Computed values

We ran DFT-LDA on Hf₃VS₈ (P3̄m1) ((0001) in-plane biaxial strain of +2%, no out-of-plane cell relaxation) and found that its net magnetic moment is 0.1 μB per atom.